r2SCAN+rVV10 gives a two-dimensional (2D) nanosheet of WMo2S4Te2 (Cm) (1-layer) an ionization potential of 5.4 eV.
HSE03 predicts that HfNiGe(110) surface (F-43m) (12.3 Å thin film) has a calculated smallest direct gap of 0.536 eV.